Simulation summary

PbSe (Cmcm), sheet, 1 layer | DFT-PBE | ionisation energy 4.45 eV
In2GaAsSb2 (Imm2), (010) surface, 6.6 Å film | DFT-r2SCAN | ionisation energy 4.76 eV
Al3In3Se4S2, 2D sheet | HSE06@PBE (remark: doubtful) | ionisation energy 6.52 eV
rhombohedral Al4C3(11-20) surface, 8.4-Å-thick slab | DFT-HSE06 | ionisation energy 5.21 eV
SnSi2 (I41/amd), (101) surface, 12.0 Å film, hydrogen-capped | AM05 | ionisation energy 4.19 eV
PbSiC2(11-20) surface (P3m1, #156), 5.1-Å-thick slab | DFT-PBE | ionisation energy 4.61 eV
NaYS2 (R-3m), (11-20) surface, 6.0 Å film | DFT-PBE | ionisation energy 4.55 eV
corundum-type In2O3(0001) surface (R-3c, #167), 4.9-Å-thick slab | HSE06@PBE | ionisation energy 6.81 eV; vs experiment: In2O3 (Ia-3): ionisation energy = 8.15 eV
Cd2SnO4 (Pbam), (010) surface, 15.2 Å film | PBE+D3 | ionisation energy 5.85 eV
Ga4AlP5 (Imm2), (100) surface, 7.8 Å film | PBE+D4 | ionisation energy 5.58 eV
W2MoS6 (Cm, #8), 2D sheet, 2-layer | HSE06@PBE (remark: doubtful) | ionisation energy 5.46 eV
NaCrSe2, thin film exposing the (11-20) face, ≈8-Å-thick layer with the outermost Na substituted by Ag, indices in the ordered crystal's lattice basis | DFT-HSE06 | ionisation energy 5.70 eV
chalcopyrite CuAlSe2(110) surface, 5.9-Å-thick slab | DFT-PBEsol | ionisation energy 5.50 eV
NbVO5 (Cm), (010) surface, 9.2 Å film | HSE03 | ionisation energy 7.58 eV
ordered As2Te0.5Se2.5, 2D sheet | PBE+D3(BJ) (remark: doubtful) | ionisation energy 4.74 eV
PbSnO2 (P4/nmm, #129), 2D sheet, 4-layer | PBE0@PBE | ionisation energy 5.49 eV